## 4H-SiC (space group P63mc), -1% biaxial strain in the (11-20) plane
DFT-PBEsol results
average electron effective mass: 0.34 m_0
observed: unstrained SiC (4H, P63mc): electron mass 0.36 m_e (conductivity)

## ZnCd2SeTe2 (space group No. 156)
Stillinger-Weber (force field) results
C44: 18.31 GPa

## HfMn6Sn6 (space group P6/mmm), spins ferromagnetic
MS2 results
magnetic moment: 1.03 μ_B/atom

## CoAl2 (space group P-3m1), at 2 GPa
DFT-r2SCAN results
magnetic moment: 0.27 μ_B/atom

## SnGeSi2O8 (space group No. 71)
rigid-ion Morse (force field) results
remark: without LO-TO splitting
top zone-centre optical mode: 1022 cm^-1

## NiCo3Fe (space group No. 8), -0.75% biaxial strain in the (001) plane
PET-OMat-S (machine-learned potential) results
atomic volume: 10.9 Å³/atom

## Cr3Nb2Zr3N8 (space group No. 6)
MACE-MPA-0 (machine-learned potential) results
atomic volume: 10.5 Å³/atom

## VTi2HfO8 (space group No. 8)
DFT-PBEsol results
magnetic moment: 0.08 μ_B/atom